{"compound": "Cd2MgSTe2", "space_group": "Cm", "method": "GGA-PBEsol", "compression modulus [GPa]": 45}
{"compound": "YSc3P4", "space_group": "Pm-3m", "method": "PET-OMAD-S (machine-learned potential)", "compression modulus [GPa]": 100}
{"compound": "CaCd4Zn2", "space_group": "I4/mmm, tetragonal", "method": "GGA-PBEsol", "compression modulus [GPa]": 59}
{"compound": "NiSi4Ti", "space_group": "R-3m, rhombohedral", "method": "GGA-PBEsol", "compression modulus [GPa]": 142}
{"compound": "CaCdO2", "space_group": "R-3m, rhombohedral", "method": "GGA-PBEsol", "compression modulus [GPa]": 129}
{"compound": "Cs2Te5", "space_group": "C2/m, monoclinic", "method": "GGA-PBEsol", "compression modulus [GPa]": 18}
{"compound": "BaBrO6RbSr", "space_group": "R3m, rhombohedral", "method": "MACE-MPA-0 (machine-learned potential)", "compression modulus [GPa]": 46}
{"compound": "V4Ir", "space_group": "C2/m", "method": "MACE-MPA-0 (machine-learned potential)", "compression modulus [GPa]": 224}
{"compound": "Ag2Co3Sn", "space_group": "C2/m, monoclinic", "method": "r²SCAN", "compression modulus [GPa]": 116}
{"compound": "HfW2NbSi4", "space_group": "Pm", "method": "GGA-PBEsol", "compression modulus [GPa]": 205}
{"compound": "Cl2O2Pb2Zn", "space_group": "C2/m, monoclinic", "method": "BEEF-vdW", "compression modulus [GPa]": 27}
{"compound": "Al3CuPd2", "space_group": "P4/mmm, tetragonal", "method": "PET-OMat-S (machine-learned potential)", "compression modulus [GPa]": 136}
{"compound": "Ba3Mn2O5", "space_group": "Immm", "method": "CHGNet 0.3.0 (machine-learned potential)", "remark": "not the ground state; doubtful: it relaxed to a cell whose proportions differ from the given one's by over 8%", "compression modulus [GPa]": 68}
{"compound": "As2BeCs2Rb2", "space_group": "R-3m, rhombohedral", "method": "HSE", "compression modulus [GPa]": 14}
{"compound": "F3INV", "space_group": "P-1, triclinic", "method": "PET-MAD-S 1.6+D3(BJ) (machine-learned potential)", "compression modulus [GPa]": 20}
{"compound": "CaMgTl2Br6", "space_group": "R-3", "method": "GGA-PBEsol", "compression modulus [GPa]": 23}
{"compound": "HfTi4ZrN6", "space_group": "P4/mmm", "method": "PET-OMAD-S (machine-learned potential)", "compression modulus [GPa]": 249}
{"compound": "CaMg3Zn", "space_group": "I4mm, tetragonal", "method": "SevenNet-0 (machine-learned potential)", "remark": "doubtful: the cell is unstable against strain in DFT", "compression modulus [GPa]": 35}
{"compound": "BrCa2P", "space_group": "R-3m, rhombohedral", "system": "using the Ca2PI cell parameters", "method": "LDA", "compression modulus [GPa]": 28}
{"compound": "K3La2Te6Y", "space_group": "C2/m, monoclinic", "method": "PET-OMAD-S (machine-learned potential)", "compression modulus [GPa]": 25}
{"compound": "IrTa2W", "space_group": "Fm-3m, cubic", "method": "SevenNet-0 (machine-learned potential)", "compression modulus [GPa]": 261}
{"compound": "CsH2Rb", "space_group": "R3m, rhombohedral", "method": "GGA-PBEsol", "compression modulus [GPa]": 11}
{"compound": "NbTaV", "space_group": "Imma", "method": "SevenNet-0 (machine-learned potential)", "compression modulus [GPa]": 172}
{"compound": "AgGeSe4Tl", "space_group": "I-4, tetragonal", "method": "PET-OMat-S (machine-learned potential)", "compression modulus [GPa]": 26}